* La21Cr8Sn7C12 (R3m, No. 160): r2SCAN meta-GGA DOS at EF with SOC 0.19 per eV per atom
* Mg5In4Bi (P4/mmm): r2SCAN meta-GGA DOS at EF with SOC 0.41 per eV per atom
* RbNaTl4 (P6/mmm): r2SCAN meta-GGA DOS at EF with SOC 0.37 per eV per atom
* Pd5BiSe2 (I4/mmm, No. 139): r2SCAN+rVV10 DOS at EF with SOC 0.49 per eV per atom
* La4Pt3Ga16 (P4/mmm, No. 123): r2SCAN meta-GGA DOS at EF with SOC 0.27 per eV per atom
* Ti6PdPt (Pm-3, No. 200): r2SCAN meta-GGA DOS at EF with SOC 0.80 per eV per atom
* Fe2IrSi (F-43m, No. 216): r2SCAN meta-GGA DOS at EF with SOC 0.39 per eV per atom, cohesive energy Ec including the spin-orbit interaction 5.42 eV per atom
* Co3Ni4Ir (C2/m, No. 12): r2SCAN meta-GGA DOS at EF with SOC 0.98 per eV per atom, cohesive energy Ec including the spin-orbit interaction 4.79 eV per atom